Pt2Au3 (R-3m, rhombohedral), -2% (0001) biaxial strain
functional: MACE-MPA-0 (machine-learned potential)
strain energy per atom: 11.96 meV atom⁻¹
⟨σ_∥⟩ (tension positive): -6.089 GPa

Ga2AlN3 (P3m1, trigonal), uniaxially strained by +1.5% along [0001]
functional: rVV10
strain energy per atom: 2.769 meV atom⁻¹
uniaxial stress (+ tensile, − compressive): 5.230 GPa

YScAl2N4 (C2/m, monoclinic), +2.4% (010) biaxial strain
functional: DFT-PBEsol
strain energy per atom: 14.99 meV atom⁻¹
⟨σ_∥⟩ (tension positive): 9.015 GPa

ScNbO4 (C2/m, monoclinic), under biaxial strain of +2.4% in the (001) plane, other dimensions fixed
functional: MACE-MPA-0 (machine-learned potential)
strain energy per atom: 17.58 meV atom⁻¹
⟨σ_∥⟩ (tension positive): 7.813 GPa